DFT results

Q: What does HISS give for rhombohedral ZnInAsSe (space group R3m)?
A: The calculated bandgap energy E_g from HISS is 1.36 eV and the calculated difference between the lowest direct and fundamental band gaps (E_dir − E_g) in HISS is 0.00 eV.

Q: What does DFT (r2SCAN) give for CaPd2Cu (space group I4/mmm)?
A: The net spin moment is 0.00 μB per atom.

Q: What does DFT (r2SCAN) give for the tetragonal Ca5Si3(112) surface (space group I4/mcm)?
A: The γ_surf is 0.78 J/m^2.

Q: What does DFT (r2SCAN) give for Pd3In2P (space group Cmcm)?
A: The formation enthalpy is -0.54 eV per atom.